First-principles data

Task: estimate the PET-MAD-S 1.6 (machine-learned potential) result for trigonal Ta<sub>2</sub>NbCrN<sub>4</sub> (P3m1) ((0001)-plane biaxial strain: +3.6%, cell clamped out of plane).
Answer: strain-induced change in total energy 43.91 meV per atom and direction-averaged in-plane stress σ<sub>ip</sub> (positive for tension) 14.55 GPa

Task: estimate the PBEsol result for tetragonal ordered In<sub>0.75</sub>Ga<sub>0.25</sub>Se (I422) (biaxially strained by -1.2% in the (110) plane).
Answer: strain-induced change in total energy 1.756 meV per atom and direction-averaged in-plane stress σ<sub>ip</sub> (positive for tension) -0.899 GPa

Q: What does MACE-MPA-0 (machine-learned potential) give for monoclinic CuIn<sub>2</sub>Al<sub>3</sub>O<sub>8</sub> (Cm) (biaxially strained by +1.6% in the (001) plane)?
A: The strain-induced change in total energy is 4.092 meV per atom and the direction-averaged in-plane stress σ<sub>ip</sub> (positive for tension) is 3.600 GPa.

Task: estimate the GFN1-xTB (tight binding) result for tetragonal InGa<sub>2</sub>AlP<sub>4</sub> (P-4m2) (+4.5% uniaxial strain parallel to [001]).
Answer: strain-induced change in total energy 9.514 meV per atom and uniaxial tensile stress (negative in compression) 3.090 GPa

Task: estimate the CHGNet 0.3.0 (machine-learned potential) result for tetragonal ordered Ge<sub>0.5</sub>Si<sub>0.5</sub>O<sub>2</sub> (I4<sub>1</sub>md) ((001)-plane biaxial strain: +1%, cell clamped out of plane).
Answer: strain-induced change in total energy 2.467 meV per atom and direction-averaged in-plane stress σ<sub>ip</sub> (positive for tension) 4.303 GPa

Q: What does rigid-ion Morse (force field) give for wurtzite MgO (P63mc) (+1.8% shear strain between [1-100] and [0001])?
A: The strain-induced change in total energy is 0.497 meV per atom and the τ is 0.733 GPa.

Task: estimate the PET-OMat-S+D3(BJ) (machine-learned potential) result for tetragonal ordered Ga<sub>0.5</sub>Al<sub>0.5</sub>Bi (P-4m2) (+1% uniaxial strain parallel to [001]).
Answer: strain-induced change in total energy 0.418 meV per atom and uniaxial tensile stress (negative in compression) 0.404 GPa

Task: estimate the PET-OMat-S (machine-learned potential) result for orthorhombic K<sub>2</sub>PtSeS (Pmmm) (biaxially strained by -1.6% in the (001) plane).
Answer: strain-induced change in total energy 4.072 meV per atom and direction-averaged in-plane stress σ<sub>ip</sub> (positive for tension) -1.570 GPa

Q: What does LDA give for alpha-SnO (biaxially strained by +3% in the (001) plane) (remark: doubtful: it includes the strain energy of another functional's geometry)?
A: The strain-induced change in total energy is 37.40 meV per atom.

Q: What does PBE give for Cu2O (Pn-3m) (+2% biaxial strain in the (111) plane)?
A: The strain-induced change in total energy is 1.662 meV per atom and the direction-averaged in-plane stress σ<sub>ip</sub> (positive for tension) is 1.130 GPa.

Q: What does SevenNet-0 (machine-learned potential) give for rhombohedral Ca<sub>2</sub>MgZn<sub>3</sub>O<sub>6</sub> (R3) (biaxially strained by -2% in the (0001) plane)?
A: The strain-induced change in total energy is 4.807 meV per atom and the direction-averaged in-plane stress σ<sub>ip</sub> (positive for tension) is -2.822 GPa.

Task: estimate the PBEsol result for orthorhombic NiFe (Pmmn) ((001)-plane biaxial strain: +2%, cell clamped out of plane) (remark: doubtful).
Answer: strain-induced change in total energy 12.08 meV per atom

Task: estimate the GFN1-xTB (tight binding) result for monoclinic Ga<sub>5</sub>AlP<sub>6</sub> (Cm) ((001)-plane biaxial strain: +2%, cell clamped out of plane).
Answer: strain-induced change in total energy 9.035 meV per atom and direction-averaged in-plane stress σ<sub>ip</sub> (positive for tension) 3.088 GPa

Q: What does rigid-ion Morse (force field) give for ilmenite-type MnSnO<sub>3</sub> (under +2.25% shear between [11-20] and [0001]) (remark: not the ground state)?
A: The strain-induced change in total energy is 0.989 meV per atom and the τ is 1.159 GPa.

Q: What does LDA give for cubic BaSrTi<sub>2</sub>O<sub>6</sub> (Fm-3m) (biaxially strained by +3% in the (001) plane) (remark: doubtful)?
A: The strain-induced change in total energy is 23.86 meV per atom.

Q: What does PBE give for rhombohedral PbSi<sub>4</sub>C<sub>5</sub> (R3m) (biaxially strained by -1.2% in the (0001) plane)?
A: The strain-induced change in total energy is 5.180 meV per atom and the direction-averaged in-plane stress σ<sub>ip</sub> (positive for tension) is -5.626 GPa.

Task: estimate the SevenNet-0 (machine-learned potential) result for orthorhombic Si<sub>2</sub>GeO<sub>6</sub> (C222) (biaxially strained by -2.4% in the (001) plane).
Answer: strain-induced change in total energy 6.293 meV per atom and direction-averaged in-plane stress σ<sub>ip</sub> (positive for tension) -2.801 GPa

Task: estimate the LDA result for orthorhombic GeWO<sub>5</sub> (Pmma) (+0.5% uniaxial strain parallel to [100]).
Answer: strain-induced change in total energy 0.250 meV per atom and uniaxial tensile stress (negative in compression) 1.501 GPa

Q: What does PET-OMAD-S+D3(BJ) (machine-learned potential) give for trigonal InGa<sub>2</sub>N<sub>3</sub> (P3m1) (biaxially strained by +1% in the (0001) plane)?
A: The strain-induced change in total energy is 2.515 meV per atom and the direction-averaged in-plane stress σ<sub>ip</sub> (positive for tension) is 3.183 GPa.

Q: What does PBE give for alpha-NaAlH<sub>4</sub> (biaxially strained by -1.5% in the (001) plane)?
A: The strain-induced change in total energy is 0.929 meV per atom and the direction-averaged in-plane stress σ<sub>ip</sub> (positive for tension) is -0.731 GPa.

Q: What does r2SCAN give for orthorhombic MoAg (Cmmm) (biaxially strained by -1.6% in the (100) plane) (remark: doubtful)?
A: The strain-induced change in total energy is 1.541 meV per atom.

Task: estimate the GFN1-xTB (tight binding) result for monoclinic Ga<sub>4</sub>Al<sub>4</sub>P<sub>3</sub>As<sub>5</sub> (Pm) (-1.6% uniaxial strain parallel to [010]).
Answer: strain-induced change in total energy 1.699 meV per atom and uniaxial tensile stress (negative in compression) -1.546 GPa

Task: estimate the SevenNet-0 (machine-learned potential) result for a sheet of ordered MoS<sub>1.5</sub>Te<sub>0.5</sub> (isotropic in-plane strain of +1.5%).
Answer: strain-induced change in total energy 5.641 meV per atom and avg. in-plane σ<sub>2D</sub> (tension > 0) 1.900 N/m

Q: What does LDA give for MgCuO2 (P-6m2) (+2% biaxial strain in the (0001) plane) (remark: doubtful)?
A: The strain-induced change in total energy is 6.175 meV per atom.

Task: estimate the EAM (force field) result for orthorhombic W<sub>5</sub>Mo<sub>2</sub> (Fmmm) (biaxially strained by +2.25% in the (100) plane).
Answer: strain-induced change in total energy 26.52 meV per atom and direction-averaged in-plane stress σ<sub>ip</sub> (positive for tension) 11.59 GPa

Task: estimate the MACE-MPA-0 (machine-learned potential) result for hexagonal ordered Ge<sub>0.75</sub>Si<sub>0.25</sub> (P6<sub>3</sub>mc) ((0001)-plane biaxial strain: -2.4%, cell clamped out of plane).
Answer: strain-induced change in total energy 16.38 meV per atom and direction-averaged in-plane stress σ<sub>ip</sub> (positive for tension) -5.149 GPa

Q: What does PBE give for KTaO3 (Pm-3m) (+0.8% biaxial strain in the (111) plane)?
A: The strain-induced change in total energy is 1.831 meV per atom and the direction-averaged in-plane stress σ<sub>ip</sub> (positive for tension) is 2.837 GPa.

Q: What does LDA give for ε-MoO<sub>3</sub> (+1% uniaxial deformation along [010], cell otherwise fixed)?
A: The strain-induced change in total energy is 1.160 meV per atom and the uniaxial tensile stress (negative in compression) is 3.050 GPa.

Q: What does CHGNet 0.3.0 (machine-learned potential) give for rhombohedral InCu<sub>3</sub>O<sub>2</sub> (R-3m) (biaxially strained by +3.6% in the (0001) plane)?
A: The strain-induced change in total energy is 6.998 meV per atom and the direction-averaged in-plane stress σ<sub>ip</sub> (positive for tension) is 2.150 GPa.

Task: estimate the GFN1-xTB (tight binding) result for W3S5Se (Cm) (+2% biaxial strain in the (001) plane).
Answer: strain-induced change in total energy 9.704 meV per atom and direction-averaged in-plane stress σ<sub>ip</sub> (positive for tension) 4.368 GPa

Q: What does LDA give for orthorhombic TaNbMo<sub>2</sub>Ni<sub>12</sub> (Pmm2) ((001)-plane biaxial strain: -2.25%, cell clamped out of plane) (remark: doubtful)?
A: The strain-induced change in total energy is 24.01 meV per atom.

Task: estimate the SevenNet-0 (machine-learned potential) result for rhombohedral MgCdSn<sub>2</sub>O<sub>6</sub> (R3) ((10-10)-plane biaxial strain: +1.5%, cell clamped out of plane).
Answer: strain-induced change in total energy 4.922 meV per atom and direction-averaged in-plane stress σ<sub>ip</sub> (positive for tension) 4.029 GPa